WTe16Se7O56 (Cm, #8) was studied in HSE06+D3, where its formation energy from the elements equals -0.90 eV/atom. Within r2SCAN, GdPdIn intermetallic (Pnma, #62) is found to have a formation energy from the elements of -0.83 eV/atom. Within PBEsol, HfTa63N64 (Fm-3m) is found to have a formation energy from the elements of -1.06 eV/atom. Within r2SCAN, DyNi5P2 (dysprosium nickel phosphide) (Immm, #71) is found to have a formation energy from the elements of -0.76 eV/atom. Within r2SCAN, VMoB2 (vanadium molybdenum boride) (Amm2, #38) is found to have a formation energy from the elements of -0.74 eV/atom. Within r2SCAN+rVV10, BiSbS3 (Pnma, #62) is found to have a formation energy from the elements of -0.38 eV/atom. Within r2SCAN, ordered MgTe0.25Se0.75 (R3m, #160) is found to have a formation energy from the elements of -1.35 eV/atom. ZrTaZn6 intermetallic (P4/mmm, #123) was studied in r2SCAN, where its formation energy from the elements equals -0.19 eV/atom. Within r2SCAN, Na12Ba intermetallic (I4/mmm, #139) is found to have a formation energy from the elements of 0.01 eV/atom. Within r2SCAN, La3YO6 (lanthanum yttrium oxide) (R-3, #148) is found to have a formation energy from the elements of -3.73 eV/atom. Within r2SCAN, ordered BeSe0.5S0.5 (P-4m2, #115) is found to have a formation energy from the elements of -1.06 eV/atom. Within r2SCAN+rVV10, PbLa2Br2 (P-3m1) is found to have a formation energy from the elements of -1.61 eV/atom.